| Formula | Symmetry | System | Method | Remark | Result | lab value |
|---|---|---|---|---|---|---|
| YSc2InN4 | P2/m | - | DFT (PBEsol) | - | lowest q = 0 optical phonon frequency ν_opt (minus sign if imaginary) 113.4 1/cm | - |
| O8SiSn2Zr | C2/m, monoclinic | - | MACE-MPA-0 (machine-learned potential) | - | lowest q = 0 optical phonon frequency ν_opt (minus sign if imaginary) 72.15 1/cm | - |
| ordered Mg0.5Zn0.5O | Pmc2_1, orthorhombic | - | DFT (PBEsol) | - | lowest q = 0 optical phonon frequency ν_opt (minus sign if imaginary) 95.59 1/cm | - |
| GeMgO2 | P4/nmm, tetragonal | - | DFT (LDA) | doubtful | lowest q = 0 optical phonon frequency ν_opt (minus sign if imaginary) -180.0 1/cm | - |
| S4SnZr | P-4m2, tetragonal | - | PET-MAD-S 1.6 (machine-learned potential) | - | lowest q = 0 optical phonon frequency ν_opt (minus sign if imaginary) 68.75 1/cm | - |
| Ge4PbSe3Te2 | R3m, rhombohedral | - | PET-OMAD-S (machine-learned potential) | - | lowest q = 0 optical phonon frequency ν_opt (minus sign if imaginary) 28.17 1/cm | - |
| CoSn2 | I4/mcm, tetragonal | - | DFT (PBEsol) | - | lowest q = 0 optical phonon frequency ν_opt (minus sign if imaginary) 104.2 1/cm | - |
| MoN2Nb | P-3m1, trigonal | - | DFT (PBEsol) | - | lowest q = 0 optical phonon frequency ν_opt (minus sign if imaginary) 199.4 1/cm | - |
| ordered Sn0.5Si0.5C | P6_3mc, hexagonal | - | PET-OMat-S (machine-learned potential) | - | lowest q = 0 optical phonon frequency ν_opt (minus sign if imaginary) 83.34 1/cm | - |
| L12 Ag3Mg | - | biaxial ε_∥ = +1%, (001) plane | EAM (force field) | - | lowest q = 0 optical phonon frequency ν_opt (minus sign if imaginary) 97.47 1/cm | - |
| K4TiSe4 | P-43m | - | DFT (PBEsol) | - | lowest q = 0 optical phonon frequency ν_opt (minus sign if imaginary) 34.53 1/cm; direction-averaged optical dielectric constant 4.042 | - |
| CrIr3 | Pm-3m | - | DFT (PBEsol) | - | lowest q = 0 optical phonon frequency ν_opt (minus sign if imaginary) 125.7 1/cm | - |
| ordered Ge0.75Si0.25 | P3m1, trigonal | - | DFT (r2SCAN) | - | lowest q = 0 optical phonon frequency ν_opt (minus sign if imaginary) 51.51 1/cm | - |
| ordered Sn0.2Ge0.4Si0.4 | Cm, monoclinic | - | SevenNet-0 (machine-learned potential) | - | lowest q = 0 optical phonon frequency ν_opt (minus sign if imaginary) 56.21 1/cm | - |
| ordered In0.5Ga0.5P0.5As0.5 | R3m, rhombohedral | biaxial ε_∥ = +1.5%, (0001) plane | MACE-MPA-0 (machine-learned potential) | - | lowest q = 0 optical phonon frequency ν_opt (minus sign if imaginary) 59.44 1/cm | - |
| tetragonal MgO6Sr2W | - | (001) biaxial strain, ε_∥ = +2%, ε_⊥ = 0 | DFT (PBE) | - | lowest q = 0 optical phonon frequency ν_opt (minus sign if imaginary) -55.66 1/cm | - |
| alpha-quartz SiO2 | P3121 | +2% uniaxial strain along [0001] | DFT (PBEsol) | - | lowest q = 0 optical phonon frequency ν_opt (minus sign if imaginary) 115.6 1/cm; direction-averaged optical dielectric constant 2.459; long-wavelength refractive index n_∞ averaged over polarisation directions 1.568; n_e − n_o 0.016 | unstrained SiO2 (quartz (amethyst), P3121): size of the birefringence = 0.009 (single crystal); unstrained SiO2 (quartz, P3121): refractive index = 1.54 (natural); unstrained SiO2 (α-quartz, P3121): electronic permittivity = 2.4 |
| InS2Tl-III | - | biaxial ε_∥ = +1%, (11-20) plane | DFT (PBEsol) | - | lowest q = 0 optical phonon frequency ν_opt (minus sign if imaginary) 32.72 1/cm | - |
| ordered AlTe0.25Se0.25S0.5 | P3m1, trigonal | - | SevenNet-l3i5+D3(BJ) (machine-learned potential) | - | lowest q = 0 optical phonon frequency ν_opt (minus sign if imaginary) 20.79 1/cm | - |
| ordered InAs0.5Sb0.5 | P3m1, trigonal | biaxial ε_∥ = +3%, (0001) plane | DFT (PBE) | - | lowest q = 0 optical phonon frequency ν_opt (minus sign if imaginary) 31.45 1/cm | - |
| InNaSe2 | R-3m, rhombohedral | ε_[1-100] = +2.4%, uniaxial | DFT (PBEsol) | - | lowest q = 0 optical phonon frequency ν_opt (minus sign if imaginary) 89.87 1/cm | - |
| CuO3Sn | C2/m, monoclinic | - | SevenNet-l3i5 (machine-learned potential) | - | lowest q = 0 optical phonon frequency ν_opt (minus sign if imaginary) 78.78 1/cm | - |
| SSn | - | two-dimensional structure | DFT (PBEsol) | - | lowest q = 0 optical phonon frequency ν_opt (minus sign if imaginary) 45.05 1/cm | - |
| CdFeNiPb | P4mm, tetragonal | - | PET-OMat-S (machine-learned potential) | - | lowest q = 0 optical phonon frequency ν_opt (minus sign if imaginary) 68.44 1/cm | - |
| C3Ge2Si4Ta | P3m1, trigonal | - | GFN1-xTB (tight binding) | - | lowest q = 0 optical phonon frequency ν_opt (minus sign if imaginary) -30.74 1/cm | - |
| bulk Janus 3R-MoSSe | - | biaxial ε_∥ = -1%, (0001) plane | GFN1-xTB (tight binding) | doubtful: it relaxed to a cell whose proportions differ from the given one's by over 8% | lowest q = 0 optical phonon frequency ν_opt (minus sign if imaginary) 170.8 1/cm | - |
| PbSeSnTe | R3m, rhombohedral | biaxial ε_∥ = -1.2%, (0001) plane | DFT (PBEsol) | - | lowest q = 0 optical phonon frequency ν_opt (minus sign if imaginary) 44.34 1/cm | - |
| Co2NbRh | P4/mmm, tetragonal | - | PET-OMat-S (machine-learned potential) | - | lowest q = 0 optical phonon frequency ν_opt (minus sign if imaginary) 153.8 1/cm | - |
| Co3Pd3Sn2 | R3m, rhombohedral | - | MACE-MPA-0 (machine-learned potential) | - | lowest q = 0 optical phonon frequency ν_opt (minus sign if imaginary) 37.53 1/cm | - |
| Si2N2O | Cmc21 | -3.6% biaxial strain in the (010) plane, other dimensions held | PET-OMAD-S+D3(BJ) (machine-learned potential) | - | lowest q = 0 optical phonon frequency ν_opt (minus sign if imaginary) 203.9 1/cm | - |
| CdMgO3Zn | P3m1, trigonal | ε_[0001] = +3%, uniaxial | PET-OMAD-S (machine-learned potential) | - | lowest q = 0 optical phonon frequency ν_opt (minus sign if imaginary) 61.17 1/cm | - |
| ordered Sr0.5Ca0.5H2 | Pmn2_1, orthorhombic | - | DFT (PBEsol) | - | lowest q = 0 optical phonon frequency ν_opt (minus sign if imaginary) 93.34 1/cm | - |